DFT results

* Mg2Cu3Si-type Co3Mn2Ge: DFT (LDA) net magnetic moment μ 1.72 Bohr magnetons per atom
* monoclinic C3H8ClNO4 in P21/c, No. 14, at p = 2 GPa: r2SCAN+D3(BJ)-ATM me* 1.30 m0
* Pd4Cu5 in C2/m: DFT-PBEsol D(E) averaged from about 0.2 eV below to about 0.2 eV above EF 0.439 states/eV per atom
* tetragonal Co4Ti3 in I4/mmm, No. 139: DFT-PBEsol D(E) averaged from about 0.2 eV below to about 0.2 eV above EF 1.210 states/eV per atom, maximum local spin moment 1.351 μ_B
* orthorhombic Cu4AgCo3 in Pmm2, No. 25, in the Pt3AgCu4 lattice: DFT (r2SCAN) D(E) averaged from about 0.2 eV below to about 0.2 eV above EF 0.591 states/eV per atom, spin polarisation of the electronic states near the Fermi level -50.77 %, maximum local spin moment 2.041 μ_B
* Zr7TiSi8 in Cm: PET-OMAD-S (machine-learned potential) lowest optical phonon frequency at Γ (imaginary shown as negative) 130.3 1/cm
* C6H2Br4 in P21/c: rVV10 (remark: doubtful) direction-averaged hole mass mh (harmonic mean) 1.630 m0
* C6H10N2O4 in Ibam, at 3 GPa: MGGAC calculated band gap 1.77 eV
* monoclinic CuPt4NiCo4 in Cm, No. 8, at p = 1.5 GPa: DFT-PBEsol net magnetic moment μ 0.91 Bohr magnetons per atom
* tetragonal Mn2CeBaO6 in P4/mmm, No. 123: DFT (r2SCAN) average volume per atom 11.8 Å3/atom
* CaNi2Pd2In6 in Amm2: hybrid DFT (HSE06) calculated band gap 0.00 eV
* trigonal TiHf3C2S2 in P-3m1, No. 164: SCAN+rVV10 D(E) averaged from about 0.4 eV below to about 0.4 eV above EF 0.213 states/eV per atom